Calculated properties

Formula & Symmetry & System & Functional & Remark & Result \\
\hline
bare Mo(110) & - & C atom (in C6H6N; bonded to H and 2 C, and to 2 Mo of the surface; one of 2 alike) of the adsorbed product of the step aniline → NHPh* + H* (aniline dissociates at a bond to H), coverage 0.89 per nm² & r2SCAN ΔSCF on r2SCAN+rVV10 geometries & not checked against measurements; the product may have lower forms & core-level C 1s binding-energy shift (relative to C bonded to H and 2 C in gaseous aniline, C-C 1.39 to 1.40 Å, after adding the adsorbate-free surface's work function) -0.64 eV; initial-state part of the C 1s shift (relative to C bonded to H and 2 C in gaseous aniline, C-C 1.39 to 1.40 Å, after adding the adsorbate-free surface's work function) 2.15 eV; final-state (screening) part of the C 1s shift (relative to C bonded to H and 2 C in gaseous aniline, C-C 1.39 to 1.40 Å, after adding the adsorbate-free surface's work function) -2.79 eV \\
gaseous Te(NHMe)(NEtMe) & - & name: (ethylmethylamido)(methylamido)tellurium & r2SCAN-D4//ωB97X-D3(BJ) & not checked against measurements & vertical ionization potential 7.55 eV; adiabatic electron affinity Eea 0.62 eV; VDE of the anion 1.56 eV \\
a-InZnO (In:Zn = 1:3) & - & O atom (bonded to 2 In and 2 Zn; to 1 In and 2 Zn without the defect; 3.33 Å from the defect) at interstitial H (charge +1; as a hydroxyl; nearest metals Zn at 2.3 Å, Zn at 2.5 Å, In at 2.6 Å, In at 2.9 Å and Zn at 2.9 Å) & r2SCAN & not checked against measurements; a learned potential made the glass; includes a lasting rearrangement of the glass; without the cell's charged background, about 0.2 eV higher per unit of positive charge; with the core hole its sign may differ & O 1s binding energy shift in the initial-state approximation, relative to the O mean in the pristine film 0.35 eV; O 1s binding energy shift without final-state effects, relative to the same atom in the absence of the defect 0.50 eV \\
diamond cubic Si & Fd-3m & Ge on Si's site next to Zn on Si's site, net spin 1 μB at charge -1 and 0 μB at charge -2 & HISS & such values missed their lab check & vertical emission energy for radiative electron capture at charge state -1 0.33 eV; vertical electron photoionization energy of the defect in charge state -2 0.75 eV; vertical emission energy for radiative hole capture at charge state -2 0.67 eV; vertical hole photoionization energy of the defect in charge state -1 1.09 eV \\